First-principles data

crystal  symmetry  case  theory  remark  result  observed
α-Cr(1 1 0) slab  -  slab thickness = 10.1 Å  RPBE  doubtful  surface energy 3.20 J/m2  Cr (Im-3m): mean surface energy = 2.3 J/m² (solid at melting point)
orthorhombic MoReS2Te2  Imm2, no. 44  P_S (next to 1 Mo and 2 Re), P doping level: 12.5%  PBE  -  density of states within about 0.4 eV of the Fermi level 0.471 states/eV per atom  -